| compound | symmetry | functional | result |
|---|---|---|---|
| yttrium rhodium platinum silicide Y2RhPtSi4 | Amm2 | r2SCAN | η of the EFG at Rh 0.23; principal EFG component V_zz at the Pt site 3.30 ×10²¹ V/m²; η of the EFG at Pt 0.36 |
| potassium manganese sulfide K2MnS3 | Cmcm | r2SCAN+rVV10 | η of the EFG at Mn 0.08 |